{"formula": "wurtzite aluminum nitride", "case": "vacancy-Mg pair (VAl–MgAl), charge 0, spin 1, about Cs symmetry, nucleus: N with 2 Al at 1.85 Å and 1 Mg at 2.02 Å, 3.5 Å from the atom with the most spin", "xc": "DD-PBE0 on HSE06 geometries", "remark": "the ground state is unsure; may be spin-contaminated", "¹⁴N isotropic hyperfine coupling constant [MHz]": -9.13, "nitrogen-14 anisotropic hyperfine parameter (A∥ − a)/2 [MHz]": -17.8, "CQ(¹⁴N) [MHz]": 6.66, "Voronoi atomic spin population ρ [electrons]": -0.803}